Simulation summary

According to PBEsol, a titanium-for-yttrium substitution ($\mathrm{Ti_{Y}}$) in orthorhombic intermetallic YCo$_2$Ga$_2$ in Cmme, No. 67 (1 in 6) has an energy of substitution of 1.7 eV.

At the OFR2 level, a selenium-for-sulfur substitution ($\mathrm{Se_{S}}$) (site 2 of 3) in monoclinic Ta$_2$PdS$_6$ (tantalum palladium sulfide) in C2/m, No. 12 (1 in 18) shows an electronic density of states near the Fermi level (within about 0.4 eV) of 0.118 states/eV per atom.

According to PBEsol, rhombohedral La$_2$CoRhO$_6$ (lanthanum cobalt rhodium oxide) in R$\bar{3}$, No. 148 has a V/N of 12 Å^3/atom.

At the LDA level, a (100) slab of orthorhombic In$_3$Ga$_2$PSb$_4$ in Imm2, No. 44 (8.8 Å film) shows an ionization energy of 4.6 eV.